r2SCAN+rVV10 predicts that Zn4 cluster on Cu(100) (energetically preferred flat adsorption geometry) has a shortest Zn-Zn internuclear distance in the cluster of 2.54 Å, a min. distance to a surface copper atom of 2.42 Å, a cluster net charge from Bader analysis of 0.47 e, a ms of the cluster (Hirshfeld, net) of 0.0 Bohr magnetons and a binding energy of the cluster to the surface, relative to the free cluster in the same frozen geometry (positive if bound) of 6.99 eV.